First-principles data

Free carriers (electrons) in YCu₂ScTe₄ in P2/m, no. 10 was studied in HSE06 with spin–orbit coupling, where its thermoelectric power (TEP) at room temperature with doping of 1e+18 per cubic centimetre equals -370 μV K⁻¹, its thermoelectric power (TEP) at room temperature with doping of 1e+19 per cubic centimetre equals -184 μV K⁻¹, its thermoelectric power (TEP) at room temperature with doping of 1e+20 per cubic centimetre equals -60 μV K⁻¹ and its thermoelectric power (TEP) at room temperature with doping of 1e+21 per cubic centimetre equals -63 μV K⁻¹.
Electrons in HgCd3Se4 in P-43m was studied in HSE06 with spin–orbit coupling, where its thermoelectric power (TEP) at room temperature with doping of 1e+18 per cubic centimetre equals -187 μV K⁻¹ and its thermoelectric power (TEP) at room temperature with doping of 1e+19 per cubic centimetre equals -60 μV K⁻¹.
Within r2SCAN with spin–orbit coupling, holes in Ag3Sc3TiS8 in R-3m (remark: The undoped crystal's own electrons and holes change the coefficient by 10 μV/K or more up to 10¹⁹ per cm³ at 900 K, and the second set's often at heavier doping and lower temperature too. Those values hang on the gap, and on giving electrons and holes the same relaxation time. r2SCAN usually makes a gap too narrow. HSE06 gives these bands a gap of 1.61 eV) is found to have a thermoelectric power (TEP) at room temperature with doping of 1e+18 per cubic centimetre of 630 μV K⁻¹, a thermoelectric power (TEP) at room temperature with doping of 1e+19 per cubic centimetre of 434 μV K⁻¹, a thermoelectric power (TEP) at room temperature with doping of 1e+20 per cubic centimetre of 246 μV K⁻¹ and a thermoelectric power (TEP) at room temperature with doping of 1e+21 per cubic centimetre of 70 μV K⁻¹.
Holes in SnSiP3 in Pnma was studied in HSE06 with spin–orbit coupling, where its thermoelectric power (TEP) at room temperature with doping of 1e+18 per cubic centimetre equals 0 μV K⁻¹, its thermoelectric power (TEP) at room temperature with doping of 1e+19 per cubic centimetre equals 0 μV K⁻¹, its thermoelectric power (TEP) at room temperature with doping of 1e+20 per cubic centimetre equals 0 μV K⁻¹ and its thermoelectric power (TEP) at room temperature with doping of 1e+21 per cubic centimetre equals -2 μV K⁻¹.
Within HSE06 with spin–orbit coupling, free carriers (electrons) in ZnAlON in Pmc2₁, no. 26 is found to have a thermoelectric power (TEP) at room temperature with doping of 1e+18 per cubic centimetre of -339 μV K⁻¹, a thermoelectric power (TEP) at room temperature with doping of 1e+19 per cubic centimetre of -156 μV K⁻¹ and a thermoelectric power (TEP) at room temperature with doping of 1e+20 per cubic centimetre of -43 μV K⁻¹.
Within r2SCAN with spin–orbit coupling, free carriers (electrons) in half-Heusler ThPtSn (remark: The undoped crystal's own electrons and holes change the coefficient by 10 μV/K or more up to 10¹⁸ per cm³ at 600 K and up to 10¹⁹ at 900 K, and the second set's often at heavier doping and lower temperature too. Those values hang on the gap, and on giving electrons and holes the same relaxation time. HSE06 gives these bands a gap of 0.95 eV) is found to have a thermoelectric power (TEP) at room temperature with doping of 1e+18 per cubic centimetre of -566 μV K⁻¹, a thermoelectric power (TEP) at room temperature with doping of 1e+19 per cubic centimetre of -369 μV K⁻¹, a thermoelectric power (TEP) at room temperature with doping of 1e+20 per cubic centimetre of -186 μV K⁻¹ and a thermoelectric power (TEP) at room temperature with doping of 1e+21 per cubic centimetre of -79 μV K⁻¹.
Holes in CaSc2O4 in Cmcm was studied in HSE06 with spin–orbit coupling, where its thermoelectric power (TEP) at room temperature with doping of 1e+18 per cubic centimetre equals 638 μV K⁻¹, its thermoelectric power (TEP) at room temperature with doping of 1e+19 per cubic centimetre equals 440 μV K⁻¹, its thermoelectric power (TEP) at room temperature with doping of 1e+20 per cubic centimetre equals 244 μV K⁻¹ and its thermoelectric power (TEP) at room temperature with doping of 1e+21 per cubic centimetre equals 79 μV K⁻¹.
Within r2SCAN with spin–orbit coupling, electrons in CsAlCl4 in Pnma is found to have a thermoelectric power (TEP) at room temperature with doping of 1e+18 per cubic centimetre of -386 μV K⁻¹, a thermoelectric power (TEP) at room temperature with doping of 1e+19 per cubic centimetre of -197 μV K⁻¹ and a thermoelectric power (TEP) at room temperature with doping of 1e+20 per cubic centimetre of -60 μV K⁻¹.
Hole carriers in 4H-SnSe₂ in P6₃mc, no. 186 was studied in r2SCAN with spin–orbit coupling (remark: The undoped crystal's own electrons and holes change the coefficient by 10 μV/K or more up to 10¹⁸ per cm³ at 600 K and up to 10¹⁹ at 900 K, and the second set's often at heavier doping and lower temperature too. Those values, of which some even have their sign reversed, hang on the gap, and on giving electrons and holes the same relaxation time. r2SCAN usually makes a gap too narrow. HSE06 gives these bands a gap of 1.03 eV), where its thermoelectric power (TEP) at room temperature with doping of 1e+18 per cubic centimetre equals 625 μV K⁻¹, its thermoelectric power (TEP) at room temperature with doping of 1e+19 per cubic centimetre equals 427 μV K⁻¹, its thermoelectric power (TEP) at room temperature with doping of 1e+20 per cubic centimetre equals 236 μV K⁻¹ and its thermoelectric power (TEP) at room temperature with doping of 1e+21 per cubic centimetre equals 83 μV K⁻¹.
Within r2SCAN with spin–orbit coupling, holes in alpha-NbO2 in I41/a (remark: The undoped crystal's own electrons and holes change the coefficient by 10 μV/K or more up to 10¹⁹ per cm³ at 600 K and up to 10²⁰ at 900 K, and the second set's often at heavier doping and lower temperature too. Those values, of which some even have their sign reversed, hang on the gap, and on giving electrons and holes the same relaxation time. r2SCAN usually makes a gap too narrow. HSE06 gives these bands a gap of 1.49 eV; The holes are so heavy that they may hop rather than move in bands, which the calculation assumes) is found to have a thermoelectric power (TEP) at room temperature with doping of 1e+18 per cubic centimetre of 736 μV K⁻¹, a thermoelectric power (TEP) at room temperature with doping of 1e+19 per cubic centimetre of 538 μV K⁻¹, a thermoelectric power (TEP) at room temperature with doping of 1e+20 per cubic centimetre of 342 μV K⁻¹ and a thermoelectric power (TEP) at room temperature with doping of 1e+21 per cubic centimetre of 175 μV K⁻¹.
Free carriers (electrons) in ZrMo₂O₈ in C2/c, no. 15 was studied in HSE06 with spin–orbit coupling, where its thermoelectric power (TEP) at room temperature with doping of 1e+18 per cubic centimetre equals -571 μV K⁻¹, its thermoelectric power (TEP) at room temperature with doping of 1e+19 per cubic centimetre equals -375 μV K⁻¹, its thermoelectric power (TEP) at room temperature with doping of 1e+20 per cubic centimetre equals -191 μV K⁻¹ and its thermoelectric power (TEP) at room temperature with doping of 1e+21 per cubic centimetre equals -69 μV K⁻¹.
Free carriers (electrons) in CaAsO₃ in P-1, no. 2 was studied in r2SCAN with spin–orbit coupling, where its thermoelectric power (TEP) at room temperature with doping of 1e+18 per cubic centimetre equals -645 μV K⁻¹, its thermoelectric power (TEP) at room temperature with doping of 1e+19 per cubic centimetre equals -447 μV K⁻¹, its thermoelectric power (TEP) at room temperature with doping of 1e+20 per cubic centimetre equals -253 μV K⁻¹ and its thermoelectric power (TEP) at room temperature with doping of 1e+21 per cubic centimetre equals -93 μV K⁻¹.
Holes in Rb2Si2O5 in C2/c was studied in HSE06 with spin–orbit coupling (remark: The holes are so heavy that they may hop rather than move in bands, which the calculation assumes), where its thermoelectric power (TEP) at room temperature with doping of 1e+18 per cubic centimetre equals 707 μV K⁻¹, its thermoelectric power (TEP) at room temperature with doping of 1e+19 per cubic centimetre equals 508 μV K⁻¹, its thermoelectric power (TEP) at room temperature with doping of 1e+20 per cubic centimetre equals 310 μV K⁻¹ and its thermoelectric power (TEP) at room temperature with doping of 1e+21 per cubic centimetre equals 115 μV K⁻¹.
Within HSE06 with spin–orbit coupling, hole carriers in Bi₄GeSe₇ in P-3m1, no. 164 is found to have a thermoelectric power (TEP) at room temperature with doping of 1e+18 per cubic centimetre of 306 μV K⁻¹, a thermoelectric power (TEP) at room temperature with doping of 1e+19 per cubic centimetre of 149 μV K⁻¹, a thermoelectric power (TEP) at room temperature with doping of 1e+20 per cubic centimetre of 116 μV K⁻¹ and a thermoelectric power (TEP) at room temperature with doping of 1e+21 per cubic centimetre of 40 μV K⁻¹.
Free carriers (electrons) in Bi₃SbTe₆ in P2₁/m, no. 11 was studied in HSE06 with spin–orbit coupling, where its thermoelectric power (TEP) at room temperature with doping of 1e+18 per cubic centimetre equals -501 μV K⁻¹, its thermoelectric power (TEP) at room temperature with doping of 1e+19 per cubic centimetre equals -306 μV K⁻¹, its thermoelectric power (TEP) at room temperature with doping of 1e+20 per cubic centimetre equals -123 μV K⁻¹ and its thermoelectric power (TEP) at room temperature with doping of 1e+21 per cubic centimetre equals -23 μV K⁻¹.
Within r2SCAN with spin–orbit coupling, holes in CdZn3Se4 in P-4m2 is found to have a thermoelectric power (TEP) at room temperature with doping of 1e+18 per cubic centimetre of 479 μV K⁻¹, a thermoelectric power (TEP) at room temperature with doping of 1e+19 per cubic centimetre of 292 μV K⁻¹, a thermoelectric power (TEP) at room temperature with doping of 1e+20 per cubic centimetre of 141 μV K⁻¹ and a thermoelectric power (TEP) at room temperature with doping of 1e+21 per cubic centimetre of 36 μV K⁻¹.
Within r2SCAN with spin–orbit coupling, hole carriers in BaAg₂SiSe₄ in I222, no. 23 (remark: The undoped crystal's own electrons and holes change the coefficient by 10 μV/K or more up to 10¹⁸ per cm³ at 900 K, and the second set's often at heavier doping and lower temperature too. Those values hang on the gap, and on giving electrons and holes the same relaxation time. r2SCAN usually makes a gap too narrow. HSE06 gives these bands a gap of 1.23 eV) is found to have a thermoelectric power (TEP) at room temperature with doping of 1e+18 per cubic centimetre of 369 μV K⁻¹, a thermoelectric power (TEP) at room temperature with doping of 1e+19 per cubic centimetre of 182 μV K⁻¹ and a thermoelectric power (TEP) at room temperature with doping of 1e+20 per cubic centimetre of 54 μV K⁻¹.
Within r2SCAN with spin–orbit coupling, free carriers (electrons) in Ge(SeO₃)₂ in P2₁/c, no. 14 is found to have a thermoelectric power (TEP) at room temperature with doping of 1e+18 per cubic centimetre of -501 μV K⁻¹, a thermoelectric power (TEP) at room temperature with doping of 1e+19 per cubic centimetre of -305 μV K⁻¹, a thermoelectric power (TEP) at room temperature with doping of 1e+20 per cubic centimetre of -129 μV K⁻¹ and a thermoelectric power (TEP) at room temperature with doping of 1e+21 per cubic centimetre of -36 μV K⁻¹.
Free carriers (electrons) in Ba₂Zr₇O₁₆ in R-3, no. 148 was studied in r2SCAN with spin–orbit coupling, where its thermoelectric power (TEP) at room temperature with doping of 1e+18 per cubic centimetre equals -671 μV K⁻¹, its thermoelectric power (TEP) at room temperature with doping of 1e+19 per cubic centimetre equals -473 μV K⁻¹, its thermoelectric power (TEP) at room temperature with doping of 1e+20 per cubic centimetre equals -274 μV K⁻¹ and its thermoelectric power (TEP) at room temperature with doping of 1e+21 per cubic centimetre equals -80 μV K⁻¹.
Electrons in La3Zn3Ge2SbO14 in P321 was studied in r2SCAN with spin–orbit coupling, where its thermoelectric power (TEP) at room temperature with doping of 1e+18 per cubic centimetre equals -395 μV K⁻¹, its thermoelectric power (TEP) at room temperature with doping of 1e+19 per cubic centimetre equals -205 μV K⁻¹ and its thermoelectric power (TEP) at room temperature with doping of 1e+20 per cubic centimetre equals -65 μV K⁻¹.
Within r2SCAN with spin–orbit coupling, free carriers (electrons) in PbS₂ in I4/mcm, no. 140 (remark: The undoped crystal's own electrons and holes change the coefficient by 10 μV/K or more up to 10¹⁹ per cm³ at 300 K, up to 10¹⁹ at 600 K and up to 10²⁰ at 900 K, and the second set's often at heavier doping and lower temperature too. Those values hang on the gap, and on giving electrons and holes the same relaxation time. r2SCAN usually makes a gap too narrow. HSE06 gives these bands a gap of 0.25 eV) is found to have a thermoelectric power (TEP) at room temperature with doping of 1e+18 per cubic centimetre of -108 μV K⁻¹, a thermoelectric power (TEP) at room temperature with doping of 1e+19 per cubic centimetre of -190 μV K⁻¹ and a thermoelectric power (TEP) at room temperature with doping of 1e+20 per cubic centimetre of -68 μV K⁻¹.
Holes in Tl3AsO4 in P63 was studied in HSE06 with spin–orbit coupling, where its thermoelectric power (TEP) at room temperature with doping of 1e+18 per cubic centimetre equals 650 μV K⁻¹, its thermoelectric power (TEP) at room temperature with doping of 1e+19 per cubic centimetre equals 451 μV K⁻¹, its thermoelectric power (TEP) at room temperature with doping of 1e+20 per cubic centimetre equals 254 μV K⁻¹ and its thermoelectric power (TEP) at room temperature with doping of 1e+21 per cubic centimetre equals 72 μV K⁻¹.
Hole carriers in scheelite-type YVO₄ was studied in r2SCAN with spin–orbit coupling, where its thermoelectric power (TEP) at room temperature with doping of 1e+18 per cubic centimetre equals 723 μV K⁻¹, its thermoelectric power (TEP) at room temperature with doping of 1e+19 per cubic centimetre equals 524 μV K⁻¹, its thermoelectric power (TEP) at room temperature with doping of 1e+20 per cubic centimetre equals 329 μV K⁻¹ and its thermoelectric power (TEP) at room temperature with doping of 1e+21 per cubic centimetre equals 153 μV K⁻¹.
Free carriers (electrons) in AgGeSiP₃ in Cm, no. 8 was studied in r2SCAN with spin–orbit coupling (remark: The undoped crystal's own electrons and holes change the coefficient by 10 μV/K or more up to 10²⁰ per cm³ at 300 K, up to 10²⁰ at 600 K and up to 10²⁰ at 900 K, and the second set's often at heavier doping and lower temperature too. Those values hang on the overlap, and on giving electrons and holes the same relaxation time. r2SCAN can close a real gap. HSE06 gives these bands a gap of 0.31 eV), where its thermoelectric power (TEP) at room temperature with doping of 1e+18 per cubic centimetre equals -35 μV K⁻¹, its thermoelectric power (TEP) at room temperature with doping of 1e+19 per cubic centimetre equals -47 μV K⁻¹, its thermoelectric power (TEP) at room temperature with doping of 1e+20 per cubic centimetre equals -96 μV K⁻¹ and its thermoelectric power (TEP) at room temperature with doping of 1e+21 per cubic centimetre equals -44 μV K⁻¹.
Within r2SCAN with spin–orbit coupling, hole carriers in MgSiAsP in I2₁2₁2₁, no. 24 is found to have a thermoelectric power (TEP) at room temperature with doping of 1e+18 per cubic centimetre of 415 μV K⁻¹, a thermoelectric power (TEP) at room temperature with doping of 1e+19 per cubic centimetre of 238 μV K⁻¹, a thermoelectric power (TEP) at room temperature with doping of 1e+20 per cubic centimetre of 144 μV K⁻¹ and a thermoelectric power (TEP) at room temperature with doping of 1e+21 per cubic centimetre of 83 μV K⁻¹.
Within HSE06 with spin–orbit coupling, hole carriers in Ba₂SrWO₆ in R-3, no. 148 is found to have a thermoelectric power (TEP) at room temperature with doping of 1e+18 per cubic centimetre of 812 μV K⁻¹, a thermoelectric power (TEP) at room temperature with doping of 1e+19 per cubic centimetre of 614 μV K⁻¹, a thermoelectric power (TEP) at room temperature with doping of 1e+20 per cubic centimetre of 415 μV K⁻¹ and a thermoelectric power (TEP) at room temperature with doping of 1e+21 per cubic centimetre of 214 μV K⁻¹.
Hole carriers in ScSbS₃ in P2₁/m, no. 11 was studied in HSE06 with spin–orbit coupling, where its thermoelectric power (TEP) at room temperature with doping of 1e+18 per cubic centimetre equals 440 μV K⁻¹, its thermoelectric power (TEP) at room temperature with doping of 1e+19 per cubic centimetre equals 246 μV K⁻¹, its thermoelectric power (TEP) at room temperature with doping of 1e+20 per cubic centimetre equals 85 μV K⁻¹ and its thermoelectric power (TEP) at room temperature with doping of 1e+21 per cubic centimetre equals 19 μV K⁻¹.
Within HSE06 with spin–orbit coupling, hole carriers in Ag₂In₂GeSe₆ in Cc, no. 9 is found to have a thermoelectric power (TEP) at room temperature with doping of 1e+18 per cubic centimetre of 530 μV K⁻¹, a thermoelectric power (TEP) at room temperature with doping of 1e+19 per cubic centimetre of 336 μV K⁻¹, a thermoelectric power (TEP) at room temperature with doping of 1e+20 per cubic centimetre of 170 μV K⁻¹ and a thermoelectric power (TEP) at room temperature with doping of 1e+21 per cubic centimetre of 73 μV K⁻¹.
Within r2SCAN with spin–orbit coupling, free carriers (electrons) in ordered Bi₂Se₀.₅S₂.₅ in C2/m, no. 12 (remark: The undoped crystal's own electrons and holes change the coefficient by 10 μV/K or more up to 10¹⁸ per cm³ at 300 K, up to 10¹⁹ at 600 K and up to 10²⁰ at 900 K, and the second set's often at heavier doping and lower temperature too. Those values hang on the gap, and on giving electrons and holes the same relaxation time. r2SCAN usually makes a gap too narrow. HSE06 gives these bands a gap of 0.44 eV) is found to have a thermoelectric power (TEP) at room temperature with doping of 1e+18 per cubic centimetre of -382 μV K⁻¹, a thermoelectric power (TEP) at room temperature with doping of 1e+19 per cubic centimetre of -204 μV K⁻¹, a thermoelectric power (TEP) at room temperature with doping of 1e+20 per cubic centimetre of -74 μV K⁻¹ and a thermoelectric power (TEP) at room temperature with doping of 1e+21 per cubic centimetre of -18 μV K⁻¹.
Within r2SCAN with spin–orbit coupling, hole carriers in ordered ZnSe₀.₇₅S₀.₂₅ in P-43m, no. 215 is found to have a thermoelectric power (TEP) at room temperature with doping of 1e+18 per cubic centimetre of 507 μV K⁻¹, a thermoelectric power (TEP) at room temperature with doping of 1e+19 per cubic centimetre of 312 μV K⁻¹, a thermoelectric power (TEP) at room temperature with doping of 1e+20 per cubic centimetre of 140 μV K⁻¹ and a thermoelectric power (TEP) at room temperature with doping of 1e+21 per cubic centimetre of 51 μV K⁻¹.
Free carriers (electrons) in BaSr₂O₃ in Immm, no. 71 was studied in r2SCAN with spin–orbit coupling, where its thermoelectric power (TEP) at room temperature with doping of 1e+18 per cubic centimetre equals -495 μV K⁻¹, its thermoelectric power (TEP) at room temperature with doping of 1e+19 per cubic centimetre equals -303 μV K⁻¹, its thermoelectric power (TEP) at room temperature with doping of 1e+20 per cubic centimetre equals -139 μV K⁻¹ and its thermoelectric power (TEP) at room temperature with doping of 1e+21 per cubic centimetre equals -35 μV K⁻¹.
Within r2SCAN with spin–orbit coupling, hole carriers in Sr₆ScGa(BO₃)₆ in R-3, no. 148 (remark: The holes are so heavy that they may hop rather than move in bands, which the calculation assumes) is found to have a thermoelectric power (TEP) at room temperature with doping of 1e+18 per cubic centimetre of 812 μV K⁻¹, a thermoelectric power (TEP) at room temperature with doping of 1e+19 per cubic centimetre of 614 μV K⁻¹, a thermoelectric power (TEP) at room temperature with doping of 1e+20 per cubic centimetre of 416 μV K⁻¹ and a thermoelectric power (TEP) at room temperature with doping of 1e+21 per cubic centimetre of 220 μV K⁻¹.